crystal	space group	case	theory	mean atomic volume [Å³ per atom]
In3GaAs4	Amm2	-	PET-MAD-S 1.6+D3(BJ) (machine-learned potential)	26.6
Co2GaGe (cobalt gallium germanide)	No. 225	-	PBEsol	11.7
SrPb2Te3	P-3m1	-	AM05	35.1
Mg2CdSe2Te	Cmc21	-	r²SCAN	29.2
Ge1 In2 N4 Zn1	No. 121	-	HSE06	13.3
KLi2VO4 (potassium lithium vanadium oxide)	No. 121	-	HSE06	12.6
K3HCl2	P-3m1	+0.75% uniaxial strain along [11-20]	PET-OMat-S (machine-learned potential)	29.8
AuAgIn3Sn	Pmm2	-	PBEsol	23.8
SrPtSn2Si	I4mm	-	PBEsol	22.9
RbAgSe (rubidium silver selenide)	No. 129	-	PET-MAD-S 1.6 (machine-learned potential)	28.3
ordered CuGa0.5Al0.5S2	No. 82	-	PET-OMAD-S+D3(BJ) (machine-learned potential)	17.6
CaAlF6 (calcium aluminum fluoride)	No. 225	+1.5% uniaxial strain along [111]	PBEsol	16.5
LiAgAl2Se4 (lithium silver aluminum selenide)	No. 121	-	r²SCAN	23.7
Sc6Bi3TeSe2	C2/m	-	TM	23.9
ordered Zn0.5Hg0.5S0.5Te0.5	No. 25	-	PBEsol	26.2
PdInAu2Sn2	R3m	-	MACE-MPA-0 (machine-learned potential)	23.6
ordered Mg0.375Hg0.625S0.75Se0.25	No. 156	-	SG4	25.2
ordered Mg0.5Hg0.5Te	No. 115	-	PET-MAD-S 1.6 (machine-learned potential)	34.6
intermetallic Ca2NiPd	No. 71	-	r2SCAN-L	20.9
LiCuGa2Se4 (lithium copper gallium selenide)	No. 121	-	r²SCAN	22.3
intermetallic MgZr4Cu	No. 123	-	BEEF-vdW	21.4
RhCuTe4 (rhodium copper telluride)	No. 10	at 2 GPa	HSE06	24.2
Cs2K3NaH4Cl2	C2	-	PBEsol	29.5
Hg8S3Se5	R3m	-	Stillinger-Weber (force field)	26.9